- interstitial-mechanism diffusion of H along the Σ5 (310)/[001] symmetric tilt grain boundary of RuAl (CsCl type): DFT (PBEsol) (remark: not checked against measurements) E_seg relative to the same defect in bulk RuAl (negative = bound) -0.51 eV